Calculated properties

tungsten disilicide (WSi₂) in I4/mmm, W-site Ge at a (110) planar stacking fault (SF), one half-crystal displaced by 1/4[1-11] relative to the other | PBEsol on r2SCAN geometries (remark: not checked against measurements) | ΔE_seg (site adjacent to the fault plane, nearest position, negative = segregation favored): -0.292 eV | segregation energy at the lowest-energy site near the fault (negative = bound): -0.367 eV